First-principles data

compound  space group  system  theory  ω$_{p}$,intra [eV]
CaPdSb  Pnma  -  r2SCAN, from the optical spectrum  3.79
RhOs$_{2}$  Cmcm, orthorhombic  wavelength: 633, thickness: 10  r2SCAN, from the optical spectrum  5.18
Pb$_{3}$Zr$_{5}$Sb  P6$_{3}$/mcm, hexagonal  -  r2SCAN, from the optical spectrum  2.69
Pt$_{2}$TiLi  Fm$\bar{3}$m, cubic  -  r2SCAN, from the optical spectrum  6.53
CdCs$_{4}$C$_{16}$  P$\bar{3}$m1, trigonal  -  r2SCAN, from the optical spectrum  2.33
Zr$_{2}$Ca$_{2}$S$_{5}$  P$\bar{3}$m1, trigonal  wavelength: 633, thickness: 10  PBE, from the optical spectrum  3.10
Ru$_{6}$Sc$_{7}$Cl$_{2}$  I4/mmm, tetragonal  wavelength: 633, thickness: 10  r2SCAN+rVV10, from the optical spectrum  4.41
NbSr$_{2}$O$_{4}$  P4/mmm, tetragonal  wavelength: 633, thickness: 10  r2SCAN+rVV10, from the optical spectrum  3.20
YCBr  C2/m, monoclinic  -  r2SCAN+rVV10, from the optical spectrum  3.76
Li2MgPb3  P4/mmm  -  r2SCAN, from the optical spectrum  8.30
Bi$_{5}$Hg$_{2}$Li$_{3}$Na$_{2}$  P3m1, trigonal  -  r2SCAN+rVV10, from the optical spectrum  1.89
PdLuCa  P$\bar{6}$2m, hexagonal  wavelength: 633, thickness: 10  PBE, from the optical spectrum  2.60